DFT results

| compound | symmetry | case | functional | MFP above which phonons contribute half of κL at 300 K from the Boltzmann transport equation with r²SCAN+U [nm] |
|---|---|---|---|---|
| RaBaNi2O6 | P-6m2 | temperature: 300 | r²SCAN+U | 24.5 |